According to r2SCAN+rVV10, a surface Mo atom (bonded to 10 Mo, and to C of the adsorbate; 0.1 Å above the adsorbate-free surface's top heavy atom) beside the adsorbed product of the step OMe* → H2C=O* + H* (earlier: OMe is adsorbed alone) on bare Mo(110) (coverage 0.89 per nm²) (remark: the product may have lower forms) has a lower end of the Mo–Mo bond-length range of 2.66 angstrom, a d_max(Mo–Mo) of 3.18 angstrom and an interatomic distance of the Mo-C bond (substrate to adsorbate) of 2.44 angstrom.